| formula | symmetry | case | method | result |
|---|---|---|---|---|
| YNiBN | P4/nmm | (110) surface, no spin | r²SCAN+rVV10 | E_surf 1.92 J/m² |
| Al2MoO6(110) slab | P42/mnm | - | r²SCAN | E_vac − E_VBM 7.49 eV |